compound  space group  case  method  result
AgCuIn  I4mm  -  r2SCAN meta-GGA  mean density of states in a window of roughly ±0.2 eV centred on EF 0.234 states/eV per atom; average vF 12.63 10⁵ m/s
tetragonal AlW4Zr2Ta  P4/mmm, No. 123  -  GGA-PBE  mean density of states in a window of roughly ±0.2 eV centred on EF 1.048 states/eV per atom
tetragonal Al4Ba  I4/mmm, No. 139  biaxial ε∥ = +3%, (001) plane  GGA-PBE  mean density of states in a window of roughly ±0.2 eV centred on EF 0.326 states/eV per atom
Pb2TiTaO6  P4/mmm  +1% uniaxial strain along [100]  GGA-PBEsol  mean density of states in a window of roughly ±0.2 eV centred on EF 0.293 states/eV per atom; spin polarization around the Fermi energy 16.27 %; E_strain 1.029 meV per atom; uniaxial stress (+ tensile, − compressive) 2.834 GPa